According to r²SCAN, Ti3V2N3 (space group I4/mmm) has a magnetic moment of 0.00 μB/atom.

According to r²SCAN+rVV10, the (011) orthorhombic ZnNiSc surface (space group Cmcm, No. 63) (no spin) has a surface energy of 1.77 J/m2.